First-principles data

With HSE12+SOC, we obtain for MoTiY2CSi2 (Cm) a density of electronic states g(E) within roughly 0.2 eV on either side of the Fermi level of 0.267 states/eV per atom.
Calculations on KCu4S3 (P4/mmm) (+2% biaxial strain in the (001) plane) with HSE06 (remark: doubtful: the k-mesh, or the interpolation on it, may be too coarse) yield a density of electronic states g(E) within roughly 0.2 eV on either side of the Fermi level of 0.351 states/eV per atom, an elastic strain energy of 2.021 meV atom⁻¹ and a mean biaxial stress (tension positive) of 0.723 GPa.